According to RPBE on rescaled PBEsol geometries, the B step (close-packed, with a triangular microfacet) on the Ti-ended (111) surface of TiN (Fm-3m) (unreconstructed, one layer high, from the vicinal (553) surface with terraces 11.2 Å wide, second lowest-energy edge termination in PBEsol at midway chemical potentials, whose least coordinated atom is Ti with 2 neighbours, with 0.33 fewer N atoms per period than the crystal and its terraces would have) (remark: the same calculation in r2SCAN+rVV10 missed its lab check; the unreconstructed terrace may be unstable against steps) has a step formation energy per period at chemical potentials midway between the elemental limits of 650 meV, a step energy per unit length at chemical potentials midway between the pure-element limits of 214.6 meV/Å, a ledge energy per edge period in equilibrium with a pure titanium reservoir of 138 meV and a ledge energy per edge period in equilibrium with a pure nitrogen reservoir of 1161 meV.

According to RPBE on rescaled PBEsol geometries, the surface step with line direction [1-12] on the (110) plane of rhodium metal (Fm-3m) (unreconstructed, one layer high, from the vicinal (11 9 -1) surface with terraces 10.9 Å wide) (remark: the same calculation in r2SCAN+rVV10 missed its lab check) has an energy to form one repeat length of step edge of 233 meV and a ledge energy per unit length of 49.4 meV/Å.

According to r2SCAN+rVV10 on rescaled PBEsol geometries, the surface step with line direction [1-10] on the (110) plane of tungsten disilicide (C11b structure, unreconstructed, one layer high, from the vicinal (3 3 -2) surface with terraces 11.7 Å wide, lowest-energy edge termination in PBEsol at midway chemical potentials, whose least coordinated atom is Si with 5 neighbours, with 1 more Si atom per period than the crystal and its terraces would have) (remark: this method missed its lab check; not converged with the slab's thickness or the k-mesh; the unreconstructed terrace may be unstable against steps) has a step formation energy per period at chemical potentials midway between the elemental limits of -18 meV.

According to r2SCAN+rVV10 on rescaled PBEsol geometries, the surface step with line direction [1-10] on the (110) plane of molybdenum disilicide (C11b structure, unreconstructed, one layer high, from the vicinal (3 3 -2) surface with terraces 11.7 Å wide, second lowest-energy edge termination in PBEsol at midway chemical potentials, whose least coordinated atom is Si with 5 neighbours, stoichiometric) (remark: this method missed its lab check) has an energy to form one repeat length of step edge of 699 meV and a ledge energy per unit length of 154.5 meV/Å.

According to RPBE on rescaled PBEsol geometries, the non-close-packed step running along [11-2] on the (111) surface of nickel disilicide (fluorite structure, unreconstructed, terrace ending in a whole Si-Ni-Si layer, one layer high, from the vicinal (597) surface with terraces 13.3 Å wide, second lowest-energy edge termination in PBEsol at midway chemical potentials, whose least coordinated atom is Si with 5 neighbours, with 1 more Si atom per period than the crystal and its terraces would have) (remark: the same calculation in r2SCAN+rVV10 missed its lab check) has a step formation energy per period at chemical potentials midway between the elemental limits of 1033 meV, a step energy per unit length at chemical potentials midway between the pure-element limits of 154.1 meV/Å, a ledge energy per edge period in equilibrium with a pure nickel reservoir of 1267 meV and a ledge energy per edge period in equilibrium with a pure silicon reservoir of 799 meV.

According to PBEsol, the step along [0001] on the (10-10) surface of Co (P63/mmc) (unreconstructed, terrace ending in a close pair of planes, one layer high, from the vicinal (2-1-10) surface with terraces 3.7 Å wide, second lowest-energy edge termination in PBEsol, whose least coordinated atom is Co with 5 neighbours) (remark: the same calculation in r2SCAN+rVV10 missed its lab check) has an energy to form one repeat length of step edge of 1109 meV and a ledge energy per unit length of 279.9 meV/Å.